## VW3Ge2Si6 in Cm
PBEsol results
average distance from the V site to its 10 nearest neighbors: 2.618 Å